DFT results

We ran r2SCAN+rVV10 on a free-standing (001) slab of antipolar orthorhombic (Pbca) ZrO2 with 8 cation layers (indexed on a 10.1 × 5.3 × 5.1 Å cell, bare) (remark: not checked against measurements) and found that its avg. bond length (cation layer no. 1 from the surface, top/bottom avg.) is 2.065 Å, its avg. bond length (cation layer no. 2 from the surface, top/bottom avg.) is 2.149 Å, its avg. bond length (cation layer no. 3 from the surface, top/bottom avg.) is 2.151 Å and its avg. bond length (cation layer no. 4 from the surface, top/bottom avg.) is 2.150 Å.